PBEsol run on Sr2ZnPAs, thin film exposing the (100) face, ~14 Å thick, indexed on the ordered crystal's axes, outermost P replaced by N finished: average nearest-neighbor distance ⟨d_NN⟩ = 2.454 angstrom, vertical distance between the top and bottom atoms = 10.81 angstrom, d_NN between a substituted site and the rest of the film = 1.881 angstrom
r2SCAN run on rhombohedral Hf2WTiC4 (11-20) surface (space group R3m, No. 160), 7.9 Å thick finished: average nearest-neighbor distance ⟨d_NN⟩ = 2.122 angstrom, slab thickness between the outermost nuclei = 6.479 angstrom, minimum interatomic distance = 1.998 angstrom